Simulation summary

## methyl-functionalized amorphous SiO₂ (model of SiOCH) with 2.8 Si-CH₃/nm² and 1.4 OH/nm², reaction O-H* + Ru(EtCp)2 → O-Ru(EtCp)* + EtCpH (Ru(EtCp)2 = bis(ethylcyclopentadienyl)ruthenium) at a full inhibitor layer of (diethylamino)trimethylsilane (bound by SiMe3(NEt2) + H* → SiC3H9* + C4H11N; 0.7 per nm²), lateral cell area: 1.45 nm²
r2SCAN+rVV10 results
remark: one patch of a glass that a learned potential made; the slab may have a lower form
reacting H···C separation at the transition state: 1.36 Å
reacting Ru···O separation at the transition state: 2.14 Å
reacting O···H separation at the transition state: 1.26 Å
shortest reacting Ru–C distance at the TS (of 5): 2.16 Å
longest of the 5 reacting Ru–C distances at the transition state: 3.00 Å